DFT results

DFT (r2SCAN) gives monoclinic SnSiO3 (P2/c, monoclinic) (for T = 600 K) a κ_lat (a axis) of 0.86 W/m·K, a κL,b of 0.97 W/m·K and a phonon thermal conductivity parallel to c of 0.94 W/m·K.